Computed values

r2SCAN ΔSCF on r2SCAN+rVV10 geometries predicts that a C atom (in a molecule with no bond to the surface; bonded to 2 C; one of 2 alike) of intact adsorbed 3-hexyne on (101) face of alpha-cristobalite SiO2 with 2.4 O-bound trimethylsilyl groups and 2.4 OH groups per square nanometre (coverage 0.61 per nm²) (remark: its lab check passed, but had no case like this; one of several forms of this termination; at best metastable, as a reacted form is lower) has a core-level C 1s binding energy (from the vacuum level of the adsorbate-free surface, calibrated to one measured line) of 289.44 eV.